Cu2Sc2STe3 [C2]
functional: DFT-r2SCAN
formation energy: -1.0 eV per atom

TiSn [P63/mmc]
functional: DFT-HSE06
formation energy: -0.2 eV per atom